DFT results

polar Pca2_1 Hf$_{0.5}$Zr$_{0.5}$O$_2$(001) slab between the B faces of two ZrB$_2$(0001) electrodes shorted together, 8 cation planes thick, ordered alloy, AlB2-type ZrB2 strained to fit the film, abrupt single-domain model, polarization counted from cubic fluorite by TASK on r²SCAN+rVV10 geometries (remark: the same calculation in HSE06 missed its lab check) → p-type Schottky barrier with polarisation pointing towards the interface 2.30 eV
CoAl/HfO$_2$/CoAl capacitor (polar Pca2_1 (001) film, (110) electrodes, short-circuited), 8 cation planes thick, CsCl-type CoAl strained to fit the film, abrupt single-domain model, polarization counted from cubic fluorite by RPBE on r²SCAN+rVV10 geometries (remark: the same calculation in HSE06 missed its lab check; the electrode is strained by up to 7.3%) → p-type Schottky barrier with polarisation pointing towards the interface 1.93 eV